DFT results

We ran HSE06 on LiHgN (F-43m) and found that its computed energy gap is 0.00 eV.
We ran r2SCAN on Sr3Ga4Ge2 (C2/m) and found that its B_0 is 51 GPa.
We ran r2SCAN on SrNbO2N (I4/mcm) and found that its ΔE_hull is 59 meV atom⁻¹, its cohesive energy is 6.23 eV per atom and its volumetric mass density is 5.79 g/cc.
We ran r2SCAN on LiY4ZnAl2 (R-3m) and found that its mean Bader atomic volume of lithium is 3.9 Å3, its mean Bader atomic volume of yttrium is 19.6 Å3, its mean Bader atomic volume of zinc is 26.9 Å3 and its mean Bader atomic volume of aluminum is 40.7 Å3.